Computed values

CuPt$_{2}$Mo (P4/mmm), substitutional Re on the Mo site, 1 out of 8 by r2SCAN+SOC => substitution energy 0.47 eV